Calculated properties

At the r2SCAN level, Mn2Fe3 (Fmmm, orthorhombic) (P = 12 GPa) shows a calculated band gap of 0.00 eV. At the MS0 level, SrAg2GeS3Se (P1, triclinic) shows a calculated band gap of 0.73 eV. As measured, unstrained Pd (Fm-3m) has a band gap of 0 eV (a metal, no gap). According to rMS-RPBEl, palladium (Fm-3m, cubic) (+1.5% biaxial strain parallel to (111), zero out-of-plane strain) has a calculated band gap of 0.00 eV. At the DD-r2SCANH level, bismuth oxyselenide (I4/mmm, tetragonal) (P = 10 GPa) shows a calculated band gap of 1.25 eV. According to mBEEF, MoZn3 (Pmm2) (on the lattice of MoPd3) has a calculated band gap of 0.00 eV. According to RS-DDH, CsKTe (P42/mmc) has a calculated band gap of 3.17 eV. At the HSEsol level, BaSrAuO2I (C2/m) shows a calculated band gap of 3.37 eV. According to DD-RSH-CAM+SOC, LiSc2TaO6 (R3, rhombohedral) (+0.75% biaxial strain parallel to (0001)) has a calculated band gap of 7.48 eV. When InSe (ε and β) is measured, the band gap is 1.25 eV (298 K, direct, approximate). According to optB88-vdW, monoclinic InSe (C2/m) has a calculated band gap of 0.62 eV. At the HISS level, MgHf2Pd3 (P4/mmm) shows a calculated band gap of 0.00 eV. At the HSE12s level, Ti4CuAl3 (P4/mmm, tetragonal) shows a calculated band gap of 0.00 eV. At the PBEsol level, InGa3N2As2 (P3m1) shows a calculated band gap of 0.00 eV.